Calculations on Ni₅Ge₃ (space group C2/c) with PBEsol yield a density of states within about 0.4 eV of the Fermi level of 0.527 states/eV per atom.

Calculations on Ga₅PAs₄ (space group R3m) (under biaxial strain of +1.5% in the (0001) plane) with PBEsol yield a mean electron mass of 0.03 electron masses.

Calculations on SnTiBa₂O₆ (space group Amm2) (+2.4% uniaxial deformation along [100], cell otherwise fixed) with GLLB-SC yield a calculated smallest direct gap of 4.382 eV.

With PET-OMAD-S (machine-learned potential), we obtain for AlIn₂Sb₃ (space group P3m1) a volume of 33 Å³ per atom.

With PET-MAD-S 1.6 (machine-learned potential), we obtain for Ti₂CN (space group P4/mmm) (uniaxially strained by -0.8% along [100]) an energy relative to the unstrained cell of 0.772 meV/atom and a uniaxial stress, positive in tension of -3.172 GPa.

With PBEsol, we obtain for TiHfN₂ (space group P-3m1) an energy of formation of -1.6 eV per atom.

Calculations on Al₂GaIn₄P₇ (space group R3m) (uniaxially strained by -2% along [0001]) with GFN1-xTB (tight binding) yield a volume of 24 Å³ per atom.

Calculations on Ga₄N₃Sb (space group P3m1) (at 0.5 GPa) with r2SCAN+rVV10 yield a volume of 15 Å³ per atom.